Formula & Space group & Method & Remark & Result \\
\hline
ordered MgSbS$_{2}$Br$_{0.5}$Cl$_{0.5}$ & Cm & mBEEF & - & harmonic mean of the directional hole effective masses 2.295 m0; mixing energy relative to MgSbS$_{2}$Br and MgSbS$_{2}$Cl in the C2/m structure -1.236 meV/atom \\
ScSeCl & Pmmn & r²SCAN+D3(BJ) & doubtful & harmonic mean of the directional hole effective masses 0.566 m0 \\
CsLiCuAgBr$_{4}$ & C2 & GGA-PBEsol & - & harmonic mean of the directional hole effective masses 1.046 m0; ω$_{max}$(Γ) of the simulation cell 314.0 cm-1; mixing energy relative to CsLiCu$_{2}$Br$_{4}$ and CsLiAg$_{2}$Br$_{4}$ in the I222 structure 1.341 meV/atom \\
Li$_{2}$CoSnS$_{4}$ & I$\bar{4}$2m & HSE & - & harmonic mean of the directional hole effective masses 1.273 m0; maximum spin magnetic moment on a single atom 2.602 μ_B \\
B$_{3}$PAsSb & P3m1 & GGA-PBEsol & - & harmonic mean of the directional hole effective masses 0.266 m0; shear modulus (VRH average) 115.3 GPa; polycrystalline Young's modulus (Hill) 268.1 GPa; elastic stiffness coefficient c$_{11}$ 293.9 GPa; elastic stiffness coefficient c$_{12}$ 55.29 GPa \\
Al$_{7}$NAs$_{6}$ & R3 & r²SCAN+D3(BJ)-ATM & - & harmonic mean of the directional hole effective masses 0.593 m0 \\
SrGa$_{2}$Se$_{4}$ & I422 & DFT-LDA & - & harmonic mean of the directional hole effective masses 0.681 m0 \\
InGaAlBAsN3 & P1 & GGA-PBEsol & doubtful & harmonic mean of the directional hole effective masses 0.639 m0 \\
ordered WTe$_{0.25}$Se$_{1.75}$ & Cm & r²SCAN+rVV10 & - & harmonic mean of the directional hole effective masses 0.896 m0; ω$_{max}$(Γ) of the simulation cell 306.3 cm-1; mixing energy relative to WSe$_{2}$ and WTe$_{2}$ in the P63/mmc structure 10.16 meV/atom \\
TiGe$_{3}$C$_{4}$ & R3m & GGA-PBEsol & - & harmonic mean of the directional hole effective masses 0.531 m0; shear modulus (VRH average) 97.78 GPa; polycrystalline Young's modulus (Hill) 248.0 GPa; elastic stiffness coefficient c$_{11}$ 361.1 GPa; elastic stiffness coefficient c$_{12}$ 99.05 GPa \\
KCaYF$_{6}$ & P$\bar{6}$ & GGA-PBEsol & - & harmonic mean of the directional hole effective masses 5.787 m0; shear modulus (VRH average) 37.60 GPa; polycrystalline Young's modulus (Hill) 97.20 GPa; Poisson's ratio (Voigt–Reuss–Hill average) 0.292; polycrystalline longitudinal sound velocity 5.665 km/s \\
TlGaAlP3 & P3m1 & GGA-PBEsol & - & harmonic mean of the directional hole effective masses 0.146 m0; shear modulus (VRH average) 39.49 GPa; polycrystalline Young's modulus (Hill) 100.5 GPa; elastic stiffness coefficient c$_{11}$ 131.9 GPa; elastic stiffness coefficient c$_{12}$ 45.96 GPa \\
SnN$_{3}$Cl & P2$_{1}$/m & GGA-PBEsol & - & harmonic mean of the directional hole effective masses 0.606 m0 \\
ordered Cs$_{0.5}$K$_{0.5}$CaP & P4mm & r²SCAN & - & harmonic mean of the directional hole effective masses 0.836 m0 \\
ordered Mg$_{0.5}$Cd$_{0.5}$O & R3m & r²SCAN & doubtful & harmonic mean of the directional hole effective masses 0.803 m0 \\
CaMgW$_{2}$O$_{8}$ & I$\bar{4}$ & r²SCAN & doubtful & harmonic mean of the directional hole effective masses 1.998 m0 \\
ordered PtBr$_{2.5}$Cl$_{0.5}$I & Cm & rVV10 & doubtful & harmonic mean of the directional hole effective masses 0.935 m0 \\
TlSbTeO$_{6}$ & P312 & LMBJ & - & harmonic mean of the directional hole effective masses 1.022 m0 \\
Y$_{3}$Sc$_{2}$In$_{2}$N$_{7}$ & I4/mmm & v2-sregTM & - & harmonic mean of the directional hole effective masses 0.401 m0 \\
CsZnGaF$_{6}$ & P312 & r²SCAN+SOC & doubtful & harmonic mean of the directional hole effective masses 5.732 m0 \\
ScAgS$_{2}$ & P$\bar{3}$m1 & DFT-LDA & - & harmonic mean of the directional hole effective masses 0.297 m0; shear modulus (VRH average) 28.51 GPa; polycrystalline Young's modulus (Hill) 77.80 GPa; elastic stiffness coefficient c$_{11}$ 147.4 GPa; elastic stiffness coefficient c$_{12}$ 65.63 GPa \\
Cs3NaAu4 & Pm-3m & mBJ & - & harmonic mean of the directional hole effective masses 0.610 m0 \\
CaTl2Cl4 & C2/m & r²SCAN & - & harmonic mean of the directional hole effective masses 1.148 m0; shear modulus (VRH average) 9.07 GPa; polycrystalline Young's modulus (Hill) 22.30 GPa; Poisson's ratio (Voigt–Reuss–Hill average) 0.230; polycrystalline longitudinal sound velocity 2.355 km/s \\
Hf$_{3}$S$_{5}$Te & P31m & rSCAN & - & harmonic mean of the directional hole effective masses 0.461 m0 \\